compound; space group; method; r2SCAN+SOC band gap [eV]
BaZn2Si2O7; Cmcm; r2SCAN with spin–orbit coupling; 4.02
Tl4UO5; I4/m; r2SCAN with spin–orbit coupling; 1.20
elpasolite-type K2NaGaF6; Fm-3m; r2SCAN with spin–orbit coupling; 7.31
PtSnO4; C2/m; r2SCAN with spin–orbit coupling; 2.32
ZnTeO3; Pnma; r2SCAN with spin–orbit coupling; 3.40
C4H6NiS6; P21/c; r2SCAN with spin–orbit coupling; 0.86
KTl2BrF2; P21/m; r2SCAN with spin–orbit coupling; 2.98
SrZnPBr; R-3m; r2SCAN with spin–orbit coupling; 1.28